First-principles data

At the PBEsol level, the monoclinic Y2Al3SnSi(0 1 0) surface in Cm (6.2-Å-thick slab) shows a work function of 3.92 eV.